Crystal & Symmetry & System & Method & Remark & Result \\
\hline
Sr4SbAsO & I4mm & Li on Sr's site, site 4b at 0 0.5 0.16 & HSE & further charges may be stable & acceptor ionization energy (0/-) 0.02 eV; (0/-) level's depth below the conduction band minimum 1.72 eV \\
Cu2 Mo1 O7 Se1 & P2$_1$/c & - & r²SCAN+rVV10 & - & geometric thickness of one layer (without vdW radii) 9.32 Å; stacking period per layer in the parent crystal 7.79 Å; minimum interlayer atom–atom distance 2.64 Å \\
MgB & R-3m & (10-11) surface, ending in Mg over B & r²SCAN & - & work function φ 3.21 eV \\
La3Co2Ga3 & C2/m & (001) surface, ending in La over Co & r²SCAN & - & work function φ 2.24 eV \\
TbPO4 & I41/amd & interstitial Li, in the growth that favours it most & r²SCAN with HSE06 band edges & further charges may be stable & formation energy for E$_F$ in the middle of the band gap 0.66 eV \\
Ca3 In4 Ni4 & I$\bar{4}$3m & (1 1 0) surface, terminated by In over 2 Ca and, on the other side, terminated by Ni over CaNi$_2$In$_2$ & r²SCAN & - & avg. surface energy γ$_s$ 1.06 J/m^2; mean tensile surface stress τ (in-plane average) 0.9 N/m \\
Cu3POSe3 & Cm & Cu vacancy, site 4b at 0.17 0.28 0.59, in the growth that favours it most & r²SCAN with HSE06 band edges & - & formation energy for E$_F$ in the middle of the band gap -0.55 eV \\
Rb2Ag(SCN)3 & P21/c & (001) surface, ending in S over Ag, from the bulk band edges & r²SCAN & - & electron affinity χ 1.98 eV \\
magnesium orthovanadate (Mg$_3$V$_2$O$_8$) & R$\bar{3}$m & $\mathrm{Mo_{V}}$ & DD-RSH-CAM & - & (+/0) level relative to the valence band maximum 4.69 eV; donor ionization energy (+/0) 2.23 eV \\
beta-zirconium nitride bromide & - & $\mathrm{Se_{Br}}$, in the growth that favours it most & r²SCAN+rVV10 with HSE06 band edges & further charges may be stable & formation energy for E$_F$ in the middle of the band gap 1.00 eV \\
TiGeTe6 & C2/m & Sb on Te's site, site 4i at 0.09 0 0.12, in the growth that favours it most & r²SCAN+rVV10 with HSE06 band edges & further charges may be stable & formation energy at the VBM for charge state +1 0.33 eV; formation energy at the VBM for charge state -1 0.73 eV \\
GeSb2Te4 & Pbam & (010) surface, ending in Te over Sb, from the bulk band edges & HSE & - & electron affinity χ 4.14 eV \\
S2 Sc2 Se1 & Immm & (0 1 1) surface, terminated by S over Sc, from the bulk band edges & HSE & - & ionization energy 6.47 eV \\
copper(II) iodate (Cu(IO$_3$)$_2$) & P2$_1$/m & (0 0 1) surface, terminated by 2 O over I & r²SCAN+rVV10 & - & surface relaxation Δz of the outer O atoms (relative to the slab center, outward positive) 0.00 Å \\
In2 O5 P1 & P$\bar{1}$ & $\mathrm{V_{O}}$, site 2i at 0.26 0.99 0.04, in the growth that favours it most & r²SCAN with HSE06 band edges & further charges may be stable & formation energy for E$_F$ in the middle of the band gap 0.67 eV \\
O16 Sn7 Ti1 & Immm & (1 1 0) surface, terminated by 4 O over TiSn$_3$, from the bulk band edges & HSE & - & electron affinity χ 5.66 eV \\